{"compound": "Mo2N", "space_group": "P42/mnm", "system": "on the lattice of Ti2N", "method": "WC", "DOS within ~0.2 eV of E_F [states/eV per atom]": 0.697}
{"compound": "half-Heusler NiMgSb", "method": "revTPSS", "DOS within ~0.2 eV of E_F [states/eV per atom]": 0.465, "mean carrier speed at the Fermi energy [10⁵ m/s]": 6.964}
{"compound": "CsCl-type LaMg", "system": "+2% uniaxial strain parallel to [001]", "method": "PBE", "DOS within ~0.2 eV of E_F [states/eV per atom]": 0.995, "mean carrier speed at the Fermi energy [10⁵ m/s]": 3.640, "elastic strain energy [meV per atom]": 1.238, "σ (uniaxial, tension positive) [GPa]": 0.562}
{"compound": "InRhLi2", "space_group": "F-43m", "system": "same cell size and shape as Li2AgIn", "method": "revTPSS", "DOS within ~0.2 eV of E_F [states/eV per atom]": 0.396, "mean carrier speed at the Fermi energy [10⁵ m/s]": 6.906}
{"compound": "elemental lead (Pb)", "space_group": "Fm-3m", "method": "LDA", "DOS within ~0.2 eV of E_F [states/eV per atom]": 0.483, "mean carrier speed at the Fermi energy [10⁵ m/s]": 14.49}
{"compound": "D022 niobium trialuminide", "method": "WC", "DOS within ~0.2 eV of E_F [states/eV per atom]": 0.133}
{"compound": "AlPbGeH", "space_group": "P3m1", "system": "same cell size and shape as BaAlGeH", "method": "LDA", "DOS within ~0.2 eV of E_F [states/eV per atom]": 0.144, "mean carrier speed at the Fermi energy [10⁵ m/s]": 5.633}
{"compound": "In", "space_group": "Cmce", "method": "PBE+D3", "DOS within ~0.2 eV of E_F [states/eV per atom]": 0.264, "mean carrier speed at the Fermi energy [10⁵ m/s]": 6.703}
{"compound": "epsilon-TiH2", "space_group": "I4/mmm", "method": "r2SCAN", "DOS within ~0.2 eV of E_F [states/eV per atom]": 0.333, "mean carrier speed at the Fermi energy [10⁵ m/s]": 2.785, "ħω_p (directional average) [eV]": 3.246, "free-carrier plasma energy in the ab plane [eV]": 3.180, "free-carrier plasma energy in the c direction [eV]": 3.373, "(ρλ)_avg over directions [10⁻¹⁶ Ω m²]": 15.86}
{"compound": "δ-Ni2Al3", "system": "+3% uniaxial strain parallel to [0001]", "method": "LDA (VWN)", "DOS within ~0.2 eV of E_F [states/eV per atom]": 0.264}
{"compound": "SnAg2Cu", "space_group": "Fm-3m", "method": "LDA", "DOS within ~0.2 eV of E_F [states/eV per atom]": 0.211, "mean carrier speed at the Fermi energy [10⁵ m/s]": 12.03}
{"compound": "Al2Ti", "space_group": "Cmcm", "method": "PBEsol", "DOS within ~0.2 eV of E_F [states/eV per atom]": 0.725, "Voigt–Reuss–Hill shear modulus [GPa]": 65.15, "Hill-averaged Young's modulus [GPa]": 163.1, "polycrystalline Poisson's ratio ν (Hill average)": 0.252, "longitudinal acoustic velocity (polycrystalline average) [km s⁻¹]": 7.428, "isotropic aggregate V_S [km s⁻¹]": 4.278}
{"compound": "AlTi3Ge", "space_group": "Pm-3m", "method": "PBEsol", "DOS within ~0.2 eV of E_F [states/eV per atom]": 0.934, "Voigt–Reuss–Hill shear modulus [GPa]": 42.66, "Hill-averaged Young's modulus [GPa]": 111.6, "elastic stiffness coefficient c11 [GPa]": 273.0, "elastic stiffness coefficient c12 [GPa]": 9.23, "elastic stiffness coefficient c44 [GPa]": 15.17}
{"compound": "elemental rubidium (Rb)", "space_group": "Im-3m", "method": "r2SCAN", "DOS within ~0.2 eV of E_F [states/eV per atom]": 0.826, "mean carrier speed at the Fermi energy [10⁵ m/s]": 8.180, "ħω_p (directional average) [eV]": 3.826, "(ρλ)_avg over directions [10⁻¹⁶ Ω m²]": 26.40, "measured": "plasma energy = 3.65 eV (from optical plasma edge, core polarisation neglected)"}
{"compound": "Pd3Mg", "space_group": "I4/mmm", "method": "PBE", "DOS within ~0.2 eV of E_F [states/eV per atom]": 0.694, "mean carrier speed at the Fermi energy [10⁵ m/s]": 2.771}
{"compound": "WTa", "space_group": "P4/nmm", "method": "PBEsol", "DOS within ~0.2 eV of E_F [states/eV per atom]": 0.600, "mean carrier speed at the Fermi energy [10⁵ m/s]": 7.263, "ħω_p (directional average) [eV]": 7.638, "free-carrier plasma energy in the ab plane [eV]": 7.782, "free-carrier plasma energy in the c direction [eV]": 7.342, "(ρλ)_avg over directions [10⁻¹⁶ Ω m²]": 7.119}